First-principles data

Compound & Theory & Remark & Energy of the substitutional Ag above the most stable state of Ag there [eV] & Energy of the pair of substitutional Ag and a vacancy on Ru sites above the most stable state of Ag there [eV] \\
\hline
bulk diffusion of Ag in Ru & PBEsol & the same calculation in r2SCAN missed its lab check & 0.00 & 2.66 \\